We ran r²SCAN+rVV10 on Rb3KW2S8 (P-3m1) and found that its average QTAIM charge of Rb is 0.87 e, its average QTAIM charge of K is 0.80 e, its average QTAIM charge of W is 1.86 e and its average QTAIM charge of S is -0.89 e.
When ordered Ba0.5Ca0.5I2 (P2/m) is calculated with r²SCAN+rVV10, the electron band mass is 0.70 mₑ.
When Nb2Rh5Ga (Pbam) is calculated with DFT (r2SCAN), the electron occupation of the 4d subshell per niobium atom is 3.9, the centroid of the occupied Nb 4d PDOS (EF = 0) is -3.81 eV, the electron occupation of the 4d subshell per rhodium atom is 8.3, the centroid of the occupied Rh 4d PDOS (EF = 0) is -3.31 eV, the electron occupation of the 4s subshell per gallium atom is 1.1 and the centroid of the occupied Ga 4s PDOS (EF = 0) is -7.95 eV.
When BaYMn2O5 (P4/nmm) is calculated with r²SCAN+U, the L* value is 41, the a* coordinate in CIELAB color space is -2, the CIE 1976 b* coordinate is -3 and the C*ab is 3.
When Sc2CoRh (P4/mmm) is calculated with DFT (r2SCAN), the Sc 3d partial density of states at the Fermi level per eV per Sc atom is 0.26, the Co 3d partial density of states at the Fermi level per eV per Co atom is 0.13 and the Rh 4d partial density of states at the Fermi level per eV per Rh atom is 0.19.
We ran DFT (r2SCAN) on Er4Ni2InGe4 (C2/m) and found that its bulk modulus B is 100 GPa.
When Zr2Rh5InB2 (P4/mbm) is calculated with DFT (r2SCAN), the formation energy from the elements is -0.81 eV/atom.
We ran DFT (r2SCAN) on TiVB4 (Immm) and found that its volume is 8.1 Å³ per atom.
When Ra2AtBrF2 (P4mm) is calculated with r²SCAN+rVV10, the ab-plane effective electron mass is 0.27 mₑ and the electron effective mass along the c axis is 0.26 mₑ.
When Cu2MnInS4 (I-42m) is calculated with DFT (r2SCAN), the real permittivity ε′ at 633 nm is 5.0 and the imaginary part of the dielectric constant at a wavelength of 633 nm is 0.70.
We ran hybrid DFT (HSE06) on NaIrF6 (R-3) and found that its calculated electronic band gap is 1.99 eV.
When VMnRuSi (F-43m) is calculated with DFT (r2SCAN), the 11 component of the elastic stiffness tensor in Voigt notation is 489 GPa, the 12 component of the elastic stiffness tensor in Voigt notation is 173 GPa and the 44 component of the elastic stiffness tensor in Voigt notation is 135 GPa.